Computed values

Crystal  Symmetry  System  Method  Debye temperature Θ_D from the average sound velocity [K]
Mg3Hg3Zn2Se8 (magnesium mercury zinc selenide)  Cmm2, no. 35  in the Cd3Hg3Zn2Se8 lattice  DFT (PBEsol)  199.0